compound, space group, case, functional, remark, ionization energy [eV]
Cu2GaBSe4, I-4, "(110) surface plane, outermost layer CuBSe2, subsurface Se, from the bulk band edges", r²SCAN, -, 5.18
BaGe(AsO4)2, C2/m, "(100) surface plane, outermost layer O, subsurface O and As, from the bulk band edges", r²SCAN, -, 9.09
zircon-type scandium orthoarsenate, -, "(101) surface plane, outermost layer Sc, subsurface 2 O, from the bulk band edges", r²SCAN, -, 6.93
Ba3SrIrO6, R-3c, "(02-21) surface, ending in O over O, BaSrO (out of BaSrO2) and O, from the bulk band edges", HSE06, -, 3.67
Cs2KFeF6 double perovskite, -, "(100) surface plane, outermost layer F, subsurface 2 Cs, from the bulk band edges", HSE06, -, 7.28
LiBS2O8, Pc, "(001) surface, ending in half a plane of O over O, half a plane of O and S, from the bulk band edges", HSE06, -, 10.90
BaZnGeSe4, Ama2, "(100) surface plane, outermost layer half a layer of Ba, subsurface Se, from the bulk band edges", r²SCAN+rVV10, -, 4.27
Cd3TeS2, Fdd2, "(010) surface, ending in S over Cd2Te, from the bulk band edges", HSE06, -, 6.21
Na2Ir(OH)6, P-1, "(010) surface, ending in H over O, from the bulk band edges", r²SCAN+rVV10, -, 3.72
FeRuO4, P21/c, "(11-1) surface plane, outermost layer 0.75 O (out of O), subsurface FeRuO2, from the bulk band edges", r²SCAN, -, 6.15
BaLaCuO2(BO3), P4bm, "(100) surface plane, outermost layer half a layer of O, subsurface O, from the bulk band edges", HSE06, -, 6.56
Ca2ZnN2, I4/mmm, "(101) surface plane, outermost layer Ca, subsurface N, from the bulk band edges", HSE06, -, 2.37
AgAlTeS, Cc, "(11-1) surface, ending in Ag over S, from the bulk band edges", HSE06, -, 5.80
Sr3Sn2O7, Cmcm, "(001) surface plane, outermost layer half a layer of O, subsurface Sr3Sn2O3, from the bulk band edges", r²SCAN, -, 6.71
Ca4V2O9, P-3c1, "(0001) surface plane, outermost layer Ca, subsurface 3 O, from the bulk band edges", HSE06, -, 4.52
Pd(SeO3)2, P21/c, "(011) surface plane, outermost layer O, subsurface Se and O, from the bulk band edges", HSE06, -, 9.85
Ca4SbAsO, I4mm, "(110) surface plane, outermost layer half a layer of Ca, subsurface Ca2SbAsO, from the bulk band edges", HSE06, -, 2.78
PaCl5 (protactinium(V) chloride), C2/c, "(110) surface plane, outermost layer Cl, subsurface Cl and Cl, from the bulk band edges", r²SCAN+rVV10, -, 8.31
La2PtO2, I4/mmm, "(103) surface plane, outermost layer O, subsurface La, from the bulk band edges", HSE06, -, 3.72
half-Heusler ScPtSb, -, "(100) surface plane, outermost layer Pt, subsurface ScSb, from the bulk band edges", r²SCAN, -, 4.26
Ag6BiF12, P-1, "(001) surface plane, outermost layer F, subsurface Ag and F, from the bulk band edges", r²SCAN, -, 6.45
In2AlP3, I-4m2, "(001) surface plane, outermost layer half a layer of In, subsurface P and In, from the bulk band edges", HSE06, -, 4.70
Y2V2O7, P-1, "(01-1) surface plane, outermost layer O, subsurface 2 V, from the bulk band edges", r²SCAN+U, -, 5.43
Pr2Mn3Sb4S12, P-1, "(01-1) surface, ending in S over Sb, from the bulk band edges", r²SCAN, 4f levels left out, 5.18